low-temperature orthorhombic lanthanum copper oxide (under biaxial strain of +3% in the (001) plane) was studied in r²SCAN, where its longest La bond length in the first coordination shell equals 2.814 angstrom and its strain perpendicular to the (001) plane equals -3.469 %.
Within rVV10, C6ClI2N3O6 (C2) is found to have an average distance from the Cl site to the atoms in its nearest-neighbour shell of 1.721 angstrom.
MnCrSc₂CSi₂ (Cm) (Cm-type order, 33% pairs of dissimilar atoms) was studied in v2-sregTM, where its electronic DOS in a window of about ±0.4 eV centered on the Fermi energy equals 0.541 states/eV per atom, its spin polarization P close to the Fermi level equals 13.36 % and its largest atomic spin magnetic moment equals 1.352 μ_B.
Within r²SCAN, Ni₃MoGe₂Si₂ (Amm2) is found to have an electronic DOS in a window of about ±0.2 eV centered on the Fermi energy of 0.538 states/eV per atom.
GaZnTi (P6₃/mmc) was studied in MACE-MPA-0 (machine-learned potential), where its E_form equals -0.3 eV/atom.
Within SevenNet-0 (machine-learned potential), Mg₂SrAs₂O₈ (R3̄) is found to have a cell volume per atom of 13 Å³ per atom.
Within MACE-MPA-0 (machine-learned potential), Cu₄PtRh₃ (P2/m) is found to have a minimum optical phonon frequency ω_min at the Γ point (imaginary modes negative) of 80.29 cm-1.
SnHf₂S₅Te (P3m1) was studied in r2SCAN+D3(BJ), where its lattice parameter a equals 3.683 angstrom, its c lattice constant equals 18.18 angstrom, its density equals 5.935 g/cm^3, its mean nearest-neighbour distance equals 2.584 angstrom, its shortest S–X distance (X in the first shell) equals 2.508 angstrom and its longest S bond length in the first coordination shell equals 2.577 angstrom.
Au3VTe4 (P-42m) was studied in HSE06, where its electronic DOS in a window of about ±0.2 eV centered on the Fermi energy equals 0.071 states/eV per atom.
Within MACE-MPA-0 (machine-learned potential), NaP₃O₈ (C2/m) is found to have a minimum optical phonon frequency ω_min at the Γ point (imaginary modes negative) of -50.52 cm-1.
La₂PBr₂ (P3̄m1) was studied in SG4 (remark: doubtful: it includes the strain energy of another functional's geometry), where its E_form equals -1.9 eV/atom.
B2 iron monoaluminide (shear strain of +1.5% between the [001] and [110] directions) was studied in PBEsol, where its total magnetic moment per atom equals 0.3 Bohr magnetons per atom.
Sn2Te2Se (Cmc21) was studied in SevenNet-l3i5 (machine-learned potential) (remark: without LO-TO splitting), where its maximum zone-center phonon frequency (no LO-TO splitting) equals 145 cm-1.
Al₅Ni₂Hf (I4/mmm) was studied in r²SCAN, where its E_form equals -0.6 eV/atom.
Within LDA, COSe (R3m) (using the COS cell parameters) is found to have a calculated min. direct gap of 3.408 eV.
Within MACE-MPA-0 (machine-learned potential), Fe4Ga5Si3 (C2) (remark: without LO-TO splitting) is found to have a maximum zone-center phonon frequency (no LO-TO splitting) of 381 cm-1.
Within r²SCAN, calcium scandium oxide (CaSc₂O₄) (Pnma) (shear strain of +3.6% between the [100] and [010] directions) is found to have a total energy per atom referenced to zero strain of 3.735 meV/atom and a σ_shear of 2.793 GPa.
Ag₂KCs₃P₂ (Pm) was studied in HSE06, where its lattice parameter a equals 6.651 angstrom, its b equals 6.308 angstrom, its c lattice constant equals 6.796 angstrom, its density equals 4.347 g/cm^3, its mean nearest-neighbour distance equals 3.026 angstrom and its conventional unit-cell parameter β equals 106.6 °.
C₂H₄N₂S₂ (P2₁/c) was studied in HSE06+D3(BJ) (remark: doubtful), where its hole effective mass m_h* harmonically averaged over directions equals 1.564 m0.
Within r²SCAN, Na2CN2 (C2/m) (-1% biaxial strain in the (001) plane) is found to have a hole effective mass m_h* harmonically averaged over directions of 2.299 m0, a total energy per atom referenced to zero strain of 0.573 meV/atom and a direction-averaged in-plane stress σ_ip (positive for tension) of -0.851 GPa.
InAl3BAs5 (R3m) (+0.75% shear strain between [11-20] and [1-100]) was studied in AM05 (remark: doubtful: the k-mesh, or the interpolation on it, may be too coarse), where its total energy per atom referenced to zero strain equals 0.070 meV/atom and its σ_shear equals 0.196 GPa.
Within r2SCAN+rVV10, ZrTe5 (Cmcm) (remark: doubtful: it includes the strain energy of another functional's geometry) is found to have an E_form of -0.6 eV/atom.
double perovskite strontium yttrium tantalate (under 4 GPa pressure) was studied in PBEsol (remark: doubtful), where its hole effective mass m_h* harmonically averaged over directions equals 3.502 m0.
Within PBEsol, Cu₅AgP (P4/mmm) is found to have a cell volume per atom of 13 Å³ per atom.
RuZr5N5 (C2/m) was studied in SevenNet-l3i5 (machine-learned potential), where its cell volume per atom equals 13 Å³ per atom.
Within HSE06, Sb₂AsTe (C2/m) (shear strain of +1.5% between the [010] and [100] directions) is found to have a calculated bandgap of 0.0 eV.
Within PBEsol, GaB₄As₃PSb (P1) (under biaxial strain of -1% in the (100) plane) is found to have a conduction-band effective mass of 0.30 m0.
TaCoGa2 (Cmcm) was studied in vdW-DF2, where its E_form equals 0.0 eV/atom.
Within r²SCAN, Mn2RuGa3 (P4/mmm) is found to have an electronic DOS in a window of about ±0.4 eV centered on the Fermi energy of 0.542 states/eV per atom and a largest atomic spin magnetic moment of 3.543 μ_B.
TaKN₂ (Fd3̄m) was studied in r²SCAN, where its cell volume per atom equals 22 Å³ per atom.
Within SCAN, Mo₄ZrHfO₁₆ (C2) (under biaxial strain of +1% in the (001) plane) is found to have an onset energy of strong light absorption (abs. coeff. 10/μm) of 3.647 eV, a reflectance (589 nm) of 17.40 %, a n(589 nm) of 2.431, an extinction coefficient at 589 nm of 0.000, a n(193 nm) of 2.076 and an extinction coefficient at 193 nm of 1.172.
Nb₇BaO₉ (P4/mmm) was studied in BEEF-vdW, where its calculated bandgap equals 0.0 eV.